Calculated properties

With GGA-PBEsol, we obtain for W3VCN3 (P-6m2) a bulk resistivity at room temperature of 14 uOhm cm.
With GGA-PBEsol, we obtain for AuTa (P4/mmm) (lattice fixed to that of TaPt) a bulk resistivity at room temperature of 11 uOhm cm.
With r²SCAN, we obtain for Sr3CaLi2 (P4/mmm) a bulk resistivity at room temperature of 15 uOhm cm.
With GGA-PBEsol, we obtain for Hf2BSe (P63/mmc) (lattice fixed to that of Hf2CSe) a bulk resistivity at room temperature of 24 uOhm cm.